DFT results

When Ni(ads) on NiSi(111), mixed Ni–Si termination (surface cell area 1.16 nm²) is calculated with r2SCAN+rVV10//rev-vdW-DF2 (remark: not checked against measurements; the surface itself rearranges; lies above a mixture of thinner and denser layers in rev-vdW-DF2; may be far too high, as forms that rebuild the surface were set aside), the adlayer formation energy per adsorbate at 13.0/nm², with bulk Ni as the reference state is -0.02 eV. We ran rev-vdW-DF2//r2SCAN+rVV10 on the reaction BuNH2 → C4H11N* (in which the surface's N-Si bond parts; BuNH2 = butylamine) on a-Si$_3$N$_4$ surface bearing 4.3 NH$_2$ groups and 4.3 NH groups per nm² (1.16 nm² supercell) (remark: not checked against measurements; its edge-sharing tetrahedra may be unusually reactive; one patch of a glass that a learned potential made; other bonds change too; the slab has a lower form) and found that its energy of the adsorbed products relative to the separated reactants, with surface annealing is -1.39 eV.